Q: What does harmonic phonons in HSE06 (as a correction to r2SCAN's, with PBEsol+U's Born charges) give for normal spinel Ga2MnO4?
A: The HSE06 rms displacement of Ga along one axis at 298 K is 0.064 Å and the average vibrational frequency of Ga (HSE06) is 235 cm^-1.